Simulation summary

MACE-MPA-0 (machine-learned potential) run on YOs3B2 in P6/mmm, neutral Y vacancy, 36-atom cell, from the pure elements finished: formation energy = 3.74 eV
DFT (PBEsol) run on Ir2UGe2 in I4/mmm, Ru incorporated on the Ir sublattice, 1 in 10 (remark: not the ground state) finished: mean density of states in a window of roughly ±0.4 eV centred on E_F = 1.568 states/eV per atom, spin polarization near E_F = 65.10 %, total spin magnetic moment of the cell = 10.83 μB, maximum local spin moment = 1.946 μB
DFT (LDA) run on ZnMgSSe in Cm, P incorporated on the Se sublattice (next to 4 Zn), 11.1% P (remark: doubtful) finished: total spin magnetic moment of the cell = 0.000 μB, maximum local spin moment = 0.000 μB
DFT (PBEsol) run on Pb4SnTe5 in I4/mmm, (001) surface, 16.0 Å film finished: surface energy γ = 0.25 J/m2
DFT (PBEsol) run on Sn4ZnRh2 in R-3m, neutral Sn self-interstitial, 28-atom cell, from the pure elements finished: formation energy = 0.69 eV
MS1 run on Ru9ZrHf2C3 in P-3m1 finished: theoretical E_gap = 0.00 eV
vdW-DF-cx run on trigonal potassium germanium fluoride, neutral vacant F site, 27-atom cell, from the pure elements (remark: doubtful: it includes the strain energy of another functional's geometry) finished: formation energy = 4.85 eV
HSE12 run on AlAg7 in Fm-3m (remark: doubtful) finished: mean density of states in a window of roughly ±0.4 eV centred on E_F = 0.184 states/eV per atom
DFT (PBEsol) run on Cr2FeSe4 in C2/m, (110) surface plane, 17.0 Å film finished: spin polarization near E_F = 23.77 %, maximum local spin moment = 2.779 μB
r2SCAN+D4+SOC run on Hg4Cd2S3Se3 in Cm finished: formation energy = -0.44 eV per atom
r2SCAN+rVV10 run on PdFe4Hf5 in P4/mmm, (101) surface plane, 12.1 Å film finished: E_vac − E_F = 4.03 eV
hybrid DFT (HSE06) run on W4NiIr5Co6 in Cmc21, far pair (remark: doubtful: it includes the strain energy of another functional's geometry) finished: E(pair) − E(isolated defects) = -0.060 eV
DFT (r2SCAN) run on alpha-NiK3O2, Co incorporated on the Ni sublattice, 1 in 4 finished: total spin magnetic moment of the cell = 5 μB, maximum local spin moment = 1.742 μB
EAM (force field) run on Pd3Ta in Pmmn, (001) surface plane, 14.5 Å film finished: surface energy γ = 1.34 J/m2
DFT (r2SCAN) run on In2Au3PdCa2 in P3m1 finished: lattice parameter along the a axis = 4.696 Å, c-axis length = 9.130 Å
hybrid DFT (HSE06) run on Ge3Si in P2_1/m, under +2% of biaxial strain in the (001) plane ({10-10} on the underlying hexagonal axes) finished: theoretical largest gap near E_F = 0.438 eV, theoretical HOMO-LUMO gap = 0.438 eV